| Crystal | System | Method | Remark | Result |
|---|---|---|---|---|
| amorphous SiO2 with 4.1 OH per nm² | C atom (in C6H14NSi; bonded to 3 H and Si; one of 2 alike) of the adsorbed product of the step O-H* + SiMe3(NC4H8) → O-SiMe2(NC4H8)* + CH4, coverage 0.69 per nm² | HSE06 ΔSCF on r2SCAN+rVV10 geometries | not checked against measurements; one small patch, and a learned potential made the glass; the surface is metastable, as it has a lower form; the product may have lower forms | core-level C 1s binding-energy shift (relative to C bonded to 3 H and Si in gaseous SiMe3(NC4H8)) 0.35 eV |
| hydroxylated m-HfO2(-111) with terminal and bridging OH coverages of 2.3 and 2.3 nm⁻² | C atom (in C10H14IrO4; bonded to H and 2 C; one of 2 alike) of the adsorbed product of the step O-H* + Ir(acac)3 → O-Ir(acac)2* + Hacac, θ = 0.76 nm⁻² | r2SCAN ΔSCF on r2SCAN+rVV10 geometries | not checked against measurements; the product may have lower forms | core-level C 1s binding-energy shift (relative to C bonded to H and 2 C in gaseous Ir(acac)3) 0.13 eV; initial-state part of the C 1s shift (relative to C bonded to H and 2 C in gaseous Ir(acac)3) 0.94 eV; final-state (screening) part of the C 1s shift (relative to C bonded to H and 2 C in gaseous Ir(acac)3) -0.81 eV |